Formula; Functional; Remark; log10 of the rate constant for desorption in s⁻¹ at 200 °C; log10 of the rate constant for desorption in s⁻¹ at 300 °C; log10 of the rate constant for desorption in s⁻¹ at 400 °C
N/Ti-terminated TiN(100) with adsorbed TiBr4; detailed balance with unit sticking on rev-vdW-DF2; this method missed its lab check on binding energies; -21.4; -14.6; -9.8
CH3CHCH2* on Rh(211); detailed balance with unit sticking on RPBE//rev-vdW-DF2; the same calculation in rev-vdW-DF2 missed its lab check on binding energies; 9.4; 10.7; 11.6
AlHCl2* on Ir(111); detailed balance with unit sticking on r2SCAN+rVV10//rev-vdW-DF2; "the same calculation in rev-vdW-DF2 missed its lab check on binding energies; a bond is so stretched that an adsorbate may be little more than its pieces"; -20.7; -14.1; -9.6
AlBr adsorbed on Mo(321); detailed balance with unit sticking on RPBE//rev-vdW-DF2; "the same calculation in rev-vdW-DF2 missed its lab check on binding energies; some starts fell apart, so it may be short-lived"; -16.7; -11.0; -7.0
HI adsorbed on the Si-terminated (10-11) surface of hexagonal MoSi2; detailed balance with unit sticking on optB88-vdW//rev-vdW-DF2; "the same calculation in rev-vdW-DF2 missed its lab check on binding energies; some starts fell apart, so it may be short-lived"; 11.0; 11.6; 11.9
AlCl2F adsorbed on Al-terminated Al3Ta(110); detailed balance with unit sticking on optB88-vdW//rev-vdW-DF2; the same calculation in rev-vdW-DF2 missed its lab check on binding energies; -7.6; -3.3; -0.3
SiF3CH3* on W(110); detailed balance with unit sticking on r2SCAN+rVV10//rev-vdW-DF2; the same calculation in rev-vdW-DF2 missed its lab check on binding energies; 11.3; 11.9; 12.3
RuCl3* on Ru(0001); detailed balance with unit sticking on optB88-vdW//rev-vdW-DF2; "the same calculation in rev-vdW-DF2 missed its lab check on binding energies; some starts fell apart, so it may be short-lived"; -36.1; -26.7; -20.2
atomic Cl adsorbed on Al-terminated RuAl(100); detailed balance with unit sticking on optB88-vdW//rev-vdW-DF2; the same calculation in rev-vdW-DF2 missed its lab check on binding energies; -30.9; -23.1; -17.6
adsorbed C2H4 on Si-terminated Mo3Si(110); detailed balance with unit sticking on rev-vdW-DF2; this method missed its lab check on binding energies; 8.6; 10.0; 10.9
SiH3CH3 adsorbate on Si-terminated RhSi(011) with the MnP structure (lattice axes b < a < c); detailed balance with unit sticking on r2SCAN+rVV10//rev-vdW-DF2; the same calculation in rev-vdW-DF2 missed its lab check on binding energies; 9.8; 10.8; 11.4
SiH3N(C(CH3)(NCH(CH3)2))(CH(CH3)2)(ads) on Co(0001); detailed balance with unit sticking on optB88-vdW//rev-vdW-DF2; "the same calculation in rev-vdW-DF2 missed its lab check on binding energies; some starts fell apart, so it may be short-lived"; 10.4; 11.6; 12.5
AlCp adsorbed on Al/Ir-terminated IrAl(110); detailed balance with unit sticking on rev-vdW-DF2; this method missed its lab check on binding energies; -18.3; -12.3; -8.1
SiCl2(CH3)2* on Cu(111); detailed balance with unit sticking on optB88-vdW//rev-vdW-DF2; the same calculation in rev-vdW-DF2 missed its lab check on binding energies; 10.8; 11.6; 12.2
adsorbed SiH3N(CH3)2 on Si-terminated TaSi2(10-12); detailed balance with unit sticking on rev-vdW-DF2; "this method missed its lab check on binding energies; some starts fell apart, so it may be short-lived"; 2.0; 4.9; 7.0
atomic Br adsorbed on Si-terminated ZrSi2(021) (axes c < a < b); detailed balance with unit sticking on RPBE//rev-vdW-DF2; the same calculation in rev-vdW-DF2 missed its lab check on binding energies; -16.6; -11.3; -7.5